crystal; symmetry; experiment; theory; result
Li3CuF6; R3; -; r2SCAN meta-GGA; "mass density 3.46 g cm⁻³; energy above the lowest-energy combination of other phases -16 meV per atom; E_coh 3.99 eV/atom"
Ac2SnO2S3; Pnma; -; r2SCAN meta-GGA; "mass density 6.51 g cm⁻³; energy above the lowest-energy combination of other phases -64 meV per atom; E_coh 5.49 eV/atom"
cubic Sc3TlN; Pm-3m; -; DFT (PBE); "mass density 6.56 g cm⁻³; energy above the lowest-energy combination of other phases -129 meV per atom; E_coh 4.99 eV/atom; DOS(E_F) 0.48 per eV per atom"
cubic TiMnIr2; Fm-3m; -; r2SCAN meta-GGA; "mass density 13.97 g cm⁻³; energy above the lowest-energy combination of other phases -55 meV per atom; E_coh 6.32 eV/atom; DOS(E_F) 0.12 per eV per atom"
rhombohedral NaAuF6; R-3; -; r2SCAN meta-GGA; "mass density 4.86 g cm⁻³; energy above the lowest-energy combination of other phases -182 meV per atom; E_coh 2.85 eV/atom"
Na2Li3(N3)5; P-1; -; r2SCAN meta-GGA; "mass density 1.92 g cm⁻³; energy above the lowest-energy combination of other phases 39 meV per atom; E_coh 4.08 eV/atom"
Na2Ir2SnC; Immm; -; r2SCAN meta-GGA; "mass density 7.34 g cm⁻³; E_coh 4.47 eV/atom; DOS(E_F) 0.41 per eV per atom"
monoclinic CoMnF6; C2; -; PBE+U; mass density 3.54 g cm⁻³
cubic Rb2HgCoF6; Fm-3m; -; r2SCAN+U; "mass density 5.60 g cm⁻³; energy above the lowest-energy combination of other phases -2 meV per atom"
Mg3Au; P213; -; r2SCAN meta-GGA; "mass density 5.14 g cm⁻³; energy above the lowest-energy combination of other phases 285 meV per atom; E_coh 2.29 eV/atom; DOS(E_F) 0.40 per eV per atom"
LiCaBO3; P-6; -; r2SCAN meta-GGA; "mass density 2.65 g cm⁻³; energy above the lowest-energy combination of other phases 19 meV per atom; E_coh 5.92 eV/atom"
NiFe2VO6; P21; -; r2SCAN meta-GGA; "mass density 5.33 g cm⁻³; energy above the lowest-energy combination of other phases 51 meV per atom; E_coh 5.42 eV/atom"
tetragonal NaVO2; I41/amd; -; r2SCAN+U; "mass density 4.24 g cm⁻³; energy above the lowest-energy combination of other phases 36 meV per atom"
trigonal Na2Fe5O9; P-3m1; -; r2SCAN meta-GGA; "mass density 3.81 g cm⁻³; energy above the lowest-energy combination of other phases 75 meV per atom; E_coh 4.81 eV/atom; DOS(E_F) 0.24 per eV per atom"
CaMn2B6; Immm; -; DFT (PBE); "mass density 4.37 g cm⁻³; E_coh 5.69 eV/atom; DOS(E_F) 0.38 per eV per atom"
tetragonal Ta2MoReSe2; P4mm; -; DFT (PBE); "mass density 11.62 g cm⁻³; energy above the lowest-energy combination of other phases 287 meV per atom; E_coh 6.21 eV/atom; DOS(E_F) 0.85 per eV per atom"
monoclinic BiMnO3; P21/c; BiMnO3 (perovskite): density = 8.43 g/cm³ (from unit-cell volume); r2SCAN+U; "mass density 8.40 g cm⁻³; energy above the lowest-energy combination of other phases 22 meV per atom"
rhombohedral SmSI; R-3m; density = 5.27 g/cm³ (rhombohedral, X-ray density); DFT (PBE); "mass density 4.72 g cm⁻³; energy above the lowest-energy combination of other phases -25 meV per atom"
tetragonal NaInS2; I41/amd; -; r2SCAN+rVV10; "mass density 4.07 g cm⁻³; energy above the lowest-energy combination of other phases 65 meV per atom; E_coh 3.54 eV/atom"
tetragonal BaZnSb2; I4/mmm; density = 6.12 g/cm³ (SrZnBi2 type, single crystal, X-ray density, X-ray diffraction); DFT (PBE); "mass density 6.05 g cm⁻³; energy above the lowest-energy combination of other phases 6 meV per atom; E_coh 2.71 eV/atom; DOS(E_F) 0.18 per eV per atom"
cubic ThMnNi4; F-43m; -; r2SCAN meta-GGA; "mass density 10.15 g cm⁻³; energy above the lowest-energy combination of other phases 34 meV per atom; E_coh 4.96 eV/atom; DOS(E_F) 0.37 per eV per atom"
orthorhombic CsRbCuP; Amm2; -; DFT (PBE); "mass density 4.02 g cm⁻³; energy above the lowest-energy combination of other phases 7 meV per atom; E_coh 2.41 eV/atom"
LaPS; P21/m; -; DFT (PBE); "mass density 4.80 g cm⁻³; energy above the lowest-energy combination of other phases -62 meV per atom; E_coh 5.26 eV/atom"
orthorhombic KSbF6; Cmcm; KSbF6 (cubic, Ia-3): density = 3.457 g/cm³; DFT (PBE); "mass density 2.08 g cm⁻³; E_coh 3.85 eV/atom"